First-principles data

1. low-density amorphous InGaZnO4 (5.24 g/cm³), In atom (with a share of the trapped electrons; neighbours O at 2.17, 2.23, 2.25 and 2.35 Å; nearest metal Ga at 2.70 Å; 1.94 Å from the defect) at an O vacancy (charge 0; the missing O was bonded to 1 In, 1 Ga and 1 Zn; nearest metals Ga at 1.5 Å, In at 1.9 Å, Zn at 3.0 Å, Zn at 3.4 Å and Zn at 3.7 Å): LAK on r2SCAN geometries (remark: such values missed their lab check, which had only other elements; a learned potential made the glass) quadrupole coupling C_Q of ¹¹⁵In 284 MHz, field-gradient asymmetry η 0.29